- RuF(CO)4⁻(g) → Ru(CO)4(g) + F⁻(g): ωB97M-V//ωB97X-D3(BJ) (remark: not checked against measurements) 0 K dissociation energy 2.74 eV